DFT results

- gas-phase dissociative electron attachment e⁻ + Cu(OiPr) → Cu⁻ + OiPr: PBE0-D3(BJ)//ωB97X-D3(BJ) (remark: not checked against measurements) thermodynamic threshold energy at 0 K 1.32 eV
- the gas-phase dissociative electron attachment e⁻ + GeF2Cl → GeF2⁻ + Cl: B2GP-PLYP-D3(BJ)//ωB97X-D3(BJ) (remark: not checked against measurements) thermodynamic threshold energy at 0 K 0.87 eV
- gas-phase dissociative ionization e⁻ + iPrNH2 → NHiPr⁺ (rearranged) + H + 2 e⁻, parent molecule: isopropylamine: CCSD(T)//ωB97X-D3(BJ) thermodynamic threshold energy at 0 K 9.14 eV
- dissociative electron attachment to gas-phase GeH3(NH2) producing GeH3⁻ and NH2: r²SCAN-D4//ωB97X-D3(BJ) (remark: not checked against measurements) thermodynamic threshold energy at 0 K 1.73 eV